{"formula": "rhombohedral ordered Mg0.5Cd0.5S0.5Se0.5", "sg": "R3m", "case": "(0001) biaxial strain, ε = -2.25%", "xc": "DFT-r2SCAN", "remark": "without LO-TO splitting", "highest zone-center phonon [cm⁻¹]": 327}